First-principles data

RhSr4 [#65] was studied in r2SCAN+rVV10, where its avg. Bader vol. (Sr) equals 40.9 Å³ and its avg. Bader vol. (Rh) equals 56.3 Å³.
Within r2SCAN+U, Cu2AgTeO6 [#15] is found to have a net magnetic moment μ of 0.00 μB per atom.